tetragonal ordered Mg0.2Hg0.8S0.6Te0.4 (space group I-4m2, No. 119) was studied in PBEsol, where its cell volume per atom equals 28.5 Å³ per atom.
Within CAM-B3LYP, orthorhombic ordered Cd0.5Zn0.5S0.25Se0.75 (space group Amm2, No. 38) is found to have a cell volume per atom of 25.1 Å³ per atom.